CuIn3 [P21/m], (1 0 1)-oriented surface by DFT (r2SCAN) -> surface energy 0.5 J/m2